{"compound": "the aqueous cleavage of the Si-Si bond of Si(SiH3)F2-SiH3 (a cluster model of silicon) by water", "system": "3 further explicit waters, in pure water, associative path", "method": "r²SCAN-D4/SMD//B3LYP-D4", "remark": "this method missed its lab check; the change with temperature is unreliable", "log10 of the Eyring rate per bond in s⁻¹ (80 °C, in pure water)": 1.0, "log10 of the Eyring rate per bond in s⁻¹ (160 °C, in pure water)": 1.6}
{"compound": "cubic (zinc blende) Al0.67Sc0.33N with 4.17% cation substitution by Mg and 4.17% anion substitution by O", "system": "stress-free, one quasi-random Al30Sc16Mg2N46O2 cell", "method": "r2SCAN", "remark": "not checked against measurements", "energy relative to the wurtzite phase [meV per formula unit]": 111.4}